First-principles data

Q: What does HSE06 (partly with r2SCAN force constants) + T-matrix and Boltzmann transport give for the Sn$_{\mathrm{Si}}$ defect in β-Si$_3$N$_4$ (P6$_3$/m) (uncharged defects at 1E20/cm3, mean over crystal directions) (remark: the same calculation in r2SCAN missed its lab check; may not be converged in the phonon mesh; this method makes the pure crystal's conductivity far too high)?
A: The thermal resistivity increment ΔW (300 K) is 9.5 m K/kW.